Calculated properties

PtFeNa4O6 (space group C2)
functional: r²SCAN+U
Fe spin moment magnitude (with SOC): 3.94 μ_B
Pt spin moment magnitude (with SOC): 0.22 μ_B
net spin magnetic moment including spin–orbit interaction: 4.19 μB per formula unit

CaCsICl2 (space group P4/mmm)
functional: r²SCAN+rVV10
Vzz(Cl): 3.82 ×10²¹ V/m²
EFG asymmetry parameter η at the Cl site: 0.41
abs(CQ) for Cl: 7.54 MHz
maximum chlorine nuclear quadrupole resonance (NQR) frequency: 3.87 MHz

SrZnCoF6 (space group P-31c)
functional: r²SCAN+U
rigidity modulus: 26.1 GPa
modulus of elasticity: 70.1 GPa
Poisson's ratio σ: 0.34
density: 4.22 g cm⁻³
bulk modulus of elasticity: 73.9 GPa
universal elastic anisotropy index: 1.3

Nb4KO6 (space group P4/mmm)
functional: r²SCAN
ε′(633 nm): 5.9
imaginary part of the dielectric constant at a wavelength of 633 nm: 13

C15H17CuN5O (space group P21)
functional: r²SCAN+rVV10
shortest C–H distance: 1.08 Å
N–N nearest-neighbor distance: 1.16 Å
shortest C–N distance: 1.29 Å
shortest C–O distance: 1.29 Å
C–C nearest-neighbor distance: 1.36 Å
shortest Cu–O distance: 1.92 Å

DyNiSn (space group Pnma)
functional: r²SCAN
occupation n_5p per Sn atom: 3.1
centre of gravity of the occupied Sn 5p states with respect to the Fermi energy: -2.70 eV

MnLaN3 (space group P-1)
functional: r²SCAN
elastic modulus c45: 1.4 GPa
elastic modulus c46: -0.9 GPa
elastic modulus c56: -3.7 GPa

CeLi2Br6 (space group P-31m)
functional: r²SCAN+rVV10
hole effective mass in the ab plane: 4.0 mₑ
hole mass parallel to the c-axis: 2.0 mₑ

Fe2V3P6O24Te (space group P1)
functional: r²SCAN+U
formation enthalpy: -2.28 eV per atom

CaSnP2O8 (space group P-3)
functional: r²SCAN
elastic modulus c11: 95.8 GPa
elastic modulus c12: 28.5 GPa
elastic modulus c13: 48.1 GPa
elastic modulus c33: 104 GPa
elastic modulus c44: 26.9 GPa
elastic modulus c14: -0.3 GPa

Y3AsS2 (space group P-3m1)
functional: r²SCAN
remark: metallic, and in good metals electrons carry most of the heat
electronic part of the thermal conductivity at 300 K derived from the electrical resistivity via the W–F law: 28 W/(m·K)
Pugh ratio (K/G): 1.63
longitudinal sound velocity: 5.76 km s⁻¹
transverse acoustic velocity: 3.35 km s⁻¹
mean sound velocity vm: 3.71 km s⁻¹
Debye characteristic temperature: 393 K
κph,min: 0.87 W/(m·K)

C2H10Br2N4OS2 (space group P2/c)
functional: r²SCAN+rVV10
rigidity modulus: 5.1 GPa
modulus of elasticity: 13.8 GPa
Poisson's ratio σ: 0.35
density: 2.14 g cm⁻³
bulk modulus of elasticity: 13.6 GPa
universal elastic anisotropy index: 4.0

Au5RhMg2 (space group Pbam)
functional: r²SCAN
absorption cross section per particle volume (C_abs/V) for a small sphere immersed in water, 400 to 700 nm: 16 μm²/μm³
absorption cross section per particle volume (C_abs/V) for a small sphere immersed in water, 700 to 1350 nm: 3.8 μm²/μm³

Pd5YCaSi2 (space group P4/mmm)
functional: r²SCAN
formation enthalpy: -0.86 eV per atom

Ru6CaP4 (space group P-6m2)
functional: r²SCAN
interband ε2 at 0.5 eV: 58
interband ε2 at 0.75 eV: 58
interband ε2 at 1 eV: 34
interband ε2 at 1.25 eV: 31
interband ε2 at 1.5 eV: 31
interband ε2 at 2 eV: 20

CaPt2ZnSi (space group P4/nmm)
functional: r²SCAN
remark: elastically unstable
elastic modulus c11: 155 GPa
elastic modulus c12: 77.9 GPa
elastic modulus c13: 117 GPa
elastic modulus c33: 186 GPa
elastic modulus c44: 41.3 GPa
elastic modulus c66: -5.3 GPa

Yb2PbS4 (space group Pnma)
functional: r²SCAN+rVV10
formation enthalpy: -1.62 eV per atom

PdRuLaSi2 (space group I-4m2)
functional: r²SCAN
L* value: 75
a* coordinate in CIELAB color space: 4
CIE b*: 8
chroma C*: 9

InZnHfSc (space group P4mm)
functional: r²SCAN
density of states at the Fermi level: 0.46 per eV per atom

NpRh3Tl3S8 (space group R-3m)
functional: r²SCAN
site-projected magnetic moment of Np: 2.82 μ_B

Bi3AgBa4O12 (space group Im-3m)
functional: r²SCAN
N(EF) with SOC: 0.08 per eV per atom

HgCa2O2Cl2 (space group C2/m)
functional: r²SCAN
shortest Hg–O distance: 2.01 Å
shortest Ca–O distance: 2.29 Å
shortest Ca–Cl distance: 2.81 Å

EuKI3 (space group Cmcm)
functional: r²SCAN+rVV10
electron effective mass: 0.62 mₑ

Mg2Sc3Y (space group P4/mmm)
functional: r²SCAN
elastic modulus c11: 74.5 GPa
elastic modulus c12: 30.8 GPa
elastic modulus c13: 43.4 GPa
elastic modulus c33: 55.4 GPa
elastic modulus c44: 52.6 GPa
elastic modulus c66: 41.5 GPa

Zr4Sc15Y (space group P4/mmm)
functional: r²SCAN
largest local spin moment inside an integration sphere: 0.55 μ_B

CaIrZnGa (space group C2/m)
functional: r²SCAN
ε′(633 nm): -2.9
imaginary part of the dielectric constant at a wavelength of 633 nm: 16

Pb2Pt3Se2 (space group Cmcm)
functional: r²SCAN
unscreened Drude plasma energy: 2.45 eV
minimum Drude plasma frequency over polarization directions: 1.91 eV
lowest plasmon energy: 11.83 eV
fraction of incident sunlight absorbed by an opaque specimen: 51 %
daylight transmittance of a 10 nm film: 26 %
energy width ΔE of the hyperbolic window: 0.00 eV

Ga2AgCuY2 (space group P3m1)
functional: r²SCAN
formation enthalpy: -0.55 eV per atom

C26H20O4 (space group P-1)
functional: r²SCAN+rVV10
rigidity modulus: 5.2 GPa
modulus of elasticity: 13.6 GPa
Poisson's ratio σ: 0.31
density: 1.41 g cm⁻³
bulk modulus of elasticity: 11.6 GPa
universal elastic anisotropy index: 3.9

Mg2MnNbN4 (space group P2/m)
functional: r²SCAN
ε′(633 nm): 8.5
imaginary part of the dielectric constant at a wavelength of 633 nm: 4.1

Zn8RuY3 (space group R3m)
functional: r²SCAN
optical reflectivity R at 450 nm: 50 %
optical reflectivity R at 550 nm: 53 %
optical reflectivity R at 633 nm: 56 %
optical reflectivity R at 650 nm: 58 %

SnZnP2O7 (space group P-1)
functional: r²SCAN
elastic modulus c24: -17.6 GPa
elastic modulus c25: -0.3 GPa
elastic modulus c26: -6.6 GPa
elastic modulus c34: 13.5 GPa
elastic modulus c35: 6.0 GPa
elastic modulus c36: -4.3 GPa